Computed values

Crystal, Case, Theory, Al restoring force (t = 65.33 fs) [eV/Å], Al restoring force (t = 75.57 fs) [eV/Å], Al restoring force (t = 89.58 fs) [eV/Å], Al restoring force (t = 106.39 fs) [eV/Å], Al restoring force (t = 123.64 fs) [eV/Å]
clean (110)-oriented aluminum surface, "recoil ejection of Al from the surface, one trajectory following a 5.462 eV push of Al directly away from the surface along its normal, 11 Al-Al bonds holding it, 1.28 Å beneath the uppermost atom, 0.90 nm² cell at 0 K", r2SCAN molecular dynamics, 1.23, 1.27, 1.18, 0.99, 0.75